When Al4GeO8 (C2/m) is calculated with r²SCAN, the band gap pressure coefficient is 48.1 meV/GPa, the calculated band gap volume deformation potential is -8.89 eV, the calculated change in the smallest direct energy gap per unit volumetric strain is -8.96 eV and the bulk modulus is 185 GPa. We ran r2SCAN+rVV10 shifted to the HSE06 gap on Zr3IBr7 (P3m1) and found that its n⊥c (λ = 589 nm) is 2.71 and its RI at 589 nm (along c) is 2.47. When Au2SrBaP2 (P-3m1) is calculated with r²SCAN, the shear modulus is 39.9 GPa, the E-modulus is 99.8 GPa, the Poisson's ratio σ is 0.25, the ρ is 7.71 g cm⁻³, the bulk modulus is 65.5 GPa and the universal anisotropy index A^U is 0.27. When HfMg3Sc4 (P4/mmm) is calculated with r²SCAN, the N(EF) with SOC is 0.82 per eV per atom and the cohesive energy per atom with spin-orbit coupling (SOC) is 3.42 eV per atom.